Q: What does r2SCAN+rVV10 give for a single Cu adatom at a close-packed step on Cu(100) with Mn in every other edge site (remark: the added element's arrangement is assumed)?
A: The step-foot site energy referenced to the terrace is -0.510 eV.